Task: estimate the DFT-PBEsol result for Ru₇₂Mo₁₈N₁₀ as a non-crystalline solid (liquid-quenched) (remark: a learned potential made the glass).
Answer: representative N-to-nearest-N distance 2.86 angstrom, typical nearest-neighbor distance dNN from N sites to Mo atoms 2.06 angstrom, typical nearest-neighbor distance dNN from N sites to Ru atoms 1.98 angstrom, representative Mo-to-nearest-Mo distance 2.90 angstrom, typical nearest-neighbor distance dNN from Mo sites to Ru atoms 2.54 angstrom and representative Ru-to-nearest-Ru distance 2.53 angstrom